compound	method	remark	result
hexagonal WSe2(0001) with an orthorhombic BaZnF4(010) overlayer	r2SCAN+rVV10	-	work of separation 0.292 J/m²; shortest distance across 2.98 Å; interface dipole -0.239 eV
cubic CaTe(100) with a trigonal PtSe2(0001) overlayer	r2SCAN+rVV10	this method failed a lab check: work of separation	work of separation 0.339 J/m²
I4/mmm ZrH2(101) on Cm ScAl3N4(010) [wurtzite (11-20)]	r2SCAN+rVV10	this method failed a lab check: work of separation	work of separation 1.57 J/m²
CaF2-type NiSi2(110) with an orthorhombic ScGe(010) overlayer	r2SCAN+rVV10	-	work of separation 2.03 J/m²; shortest distance across 2.65 Å; contact potential -1.80 eV
hexagonal close-packed Lu(0001) with a face-centered cubic Au(111) overlayer, fit 2	r2SCAN+rVV10	-	work of separation 4.01 J/m²; shortest distance across 2.73 Å; contact potential 1.50 eV
I4/mmm OsAl2(001) on F-43m InSb(110)	r2SCAN+rVV10	-	work of separation 1.35 J/m²; shortest distance across 2.68 Å; interface dipole -1.24 eV
Fm-3m Al(100) on Cm AlGa3N4(010) [wurtzite (11-20)], fit 2	r2SCAN+rVV10	this method failed a lab check: work of separation	work of separation 2.10 J/m²
β-TeO3(01-12) with a monoclinic Nb2O5(111) overlayer	r2SCAN+rVV10	-	work of separation 1.68 J/m²; shortest distance across 1.86 Å; interface dipole -1.81 eV
tetragonal FeNi(001) with a face-centered cubic Rh(100) overlayer	r2SCAN+rVV10	-	work of separation 5.25 J/m²; shortest distance across 2.31 Å; contact potential 0.344 eV
Cmc21 Sr2Nb2O7(010) on Pm-3m SrTiO3(100), fit 2	r2SCAN+rVV10	-	work of separation 1.36 J/m²; shortest distance across 2.04 Å; interface dipole -0.422 eV
orthorhombic inverse perovskite Sr3SiO(010) with an orthorhombic Si2N2O(110) overlayer	r2SCAN+rVV10	-	work of separation 2.88 J/m²; shortest distance across 1.62 Å; interface dipole 2.73 eV
tetragonal BaCu2O2(100) with a body-centered cubic Na(111) overlayer	r2SCAN+rVV10	this method failed a lab check: work of separation	work of separation 0.799 J/m²
cubic CdTe(110) with an orthorhombic GeSe(100) overlayer	r2SCAN+rVV10	-	work of separation 0.226 J/m²; shortest distance across 3.28 Å; interface dipole 0.219 eV
M'-type GdTaO4(010) with a face-centered cubic Au(111) overlayer	r2SCAN+rVV10	this method failed a lab check: work of separation	work of separation 0.566 J/m²
enargite-type Cu3PSe4(110) with a hexagonal Mg(10-10) overlayer	r2SCAN+rVV10	this method failed a lab check: work of separation	work of separation 1.34 J/m²
tetragonal AgAlSe2(101) with a L12 TmIn3(110) overlayer	r2SCAN+rVV10	this method failed a lab check: work of separation	work of separation 1.47 J/m²
Pbcn FeAl3Si2(001) on Fm-3m Cu(110), fit 3	r2SCAN+rVV10	-	work of separation 3.51 J/m²; shortest distance across 2.22 Å; contact potential 0.151 eV
Sb(0001) coating on Mo2N(101)	r2SCAN+rVV10	-	work of separation 1.21 J/m²; work of adhesion (at most twice the metal's surface energy) 0.601 J/m²; contact angle 0 degrees; spacing 2.25 Å
P6222 TaGe2(0001) on Fm-3m Au(111)	r2SCAN+rVV10	-	work of separation 2.47 J/m²; shortest distance across 2.66 Å; contact potential -0.723 eV
I41/amd Sn(110) on I4/mmm MoSi2(101), fit 2	r2SCAN+rVV10	-	work of separation 1.97 J/m²; shortest distance across 2.66 Å; contact potential -0.558 eV
monoclinic InTaO4(11-1) with an emplectite BiCuS2(001) overlayer	r2SCAN+rVV10	-	work of separation 0.738 J/m²; shortest distance across 2.03 Å; interface dipole -0.187 eV
tetragonal ZrH2(101) with a tetragonal FePt(101) overlayer	r2SCAN+rVV10	-	work of separation 2.83 J/m²; shortest distance across 1.93 Å; contact potential 0.954 eV
hexagonal SrIn2P2(0001) with a fcc Co(111) overlayer	r2SCAN+rVV10	this method failed a lab check: work of separation	work of separation 2.84 J/m²
hexagonal BN(0001) with a trigonal Cs2PtC2(10-10) overlayer	r2SCAN+rVV10	-	work of separation 0.213 J/m²; shortest distance across 3.49 Å; interface dipole -0.0498 eV
orthorhombic Nb5B6(010) with a cubic Ca(111) overlayer	r2SCAN+rVV10	-	work of separation 2.15 J/m²; shortest distance across 3.20 Å; contact potential -0.801 eV
hexagonal WC(10-10) with a CsCl-type PrMg(110) overlayer	r2SCAN+rVV10	-	work of separation 3.41 J/m²; shortest distance across 2.33 Å; contact potential -1.98 eV
cubic TiN(100) with an orthorhombic Ni2Si(001) overlayer, fit 2	r2SCAN+rVV10	-	work of separation 2.30 J/m²; shortest distance across 1.87 Å; contact potential 1.85 eV
cubic TaN(100) with a FeSi-type PdGa(100) overlayer	r2SCAN+rVV10	-	work of separation 1.67 J/m²; shortest distance across 2.33 Å; contact potential 1.41 eV
Fd-3m NdPt2(110) on P-4m2 InGaSb2(100) [zincblende (110)]	r2SCAN+rVV10	this method failed a lab check: work of separation	work of separation 1.98 J/m²
tetragonal CuBSe2(101) with a columbite-type CaNb2O6(100) overlayer	r2SCAN+rVV10	-	work of separation 1.24 J/m²; shortest distance across 1.95 Å; interface dipole -3.86 eV
tetragonal AgLaOS(001) with a B1 LiF(100) overlayer, fit 2	r2SCAN+rVV10	-	work of separation 0.439 J/m²; shortest distance across 2.48 Å; interface dipole -0.817 eV
cubic KMgF3(100) with a tetragonal BiOI(001) overlayer	r2SCAN+rVV10	-	work of separation 0.268 J/m²; shortest distance across 3.22 Å; interface dipole -0.290 eV